Calculated properties

| compound | case | method | remark | thermochemical threshold energy at 0 K [eV] |
|---|---|---|---|---|
| the gas-phase ion-pair formation e⁻ + Zr(NMe2)3 → Zr(NMe2)2⁺ + NMe2⁻ + e⁻ | - | r2SCAN-D4//ωB97X-D3(BJ) | not checked against measurements | 8.73 |
| the gas-phase dissociative electron attachment e⁻ + Et2O → CH3CH2OCH2CH2 + H⁻ | parent molecule: diethyl ether | PBE0-D3(BJ)//ωB97X-D3(BJ) | not checked against measurements | 3.59 |
| gas-phase dissociative ionization e⁻ + Ir(iPr-amd)(CO)2 → Ir(CO)2 + iPr-amd⁺ (rearranged) + 2 e⁻ | iPr-amd: N,N'-diisopropylacetamidinato | ωB97M-V//ωB97X-D3(BJ) | not checked against measurements | 9.87 |
| gas-phase dissociative ionization e⁻ + Ta(NtBu)(OH) → Ta(OH)⁺ + NtBu + 2 e⁻ | - | r2SCAN-D4//ωB97X-D3(BJ) | not checked against measurements; a ground state's spin is unsure | 12.77 |
| the gas-phase dissociative ionization e⁻ + NbF4Cl → NbF4 + Cl⁺ + 2 e⁻ | - | ωB97M-V//ωB97X-D3(BJ) | not checked against measurements | 16.51 |
| dipolar dissociation (DD) channel e⁻ + WO2I2 → O⁻ + [WOI2]⁺ + e⁻ (gas phase) | - | B2GP-PLYP-D3(BJ)//ωB97X-D3(BJ) | not checked against measurements | 13.89 |
| dipolar dissociation (DD) channel e⁻ + MoF4Cl2 → Cl⁻ + [MoF4Cl]⁺ + e⁻ (gas phase) | - | r2SCAN-D4//ωB97X-D3(BJ) | not checked against measurements | 8.10 |
| gas-phase dissociative electron attachment e⁻ + SiBr(NMe2) → SiBr + NMe2⁻ | - | CCSD(T)//ωB97X-D3(BJ) | not checked against measurements | 3.53 |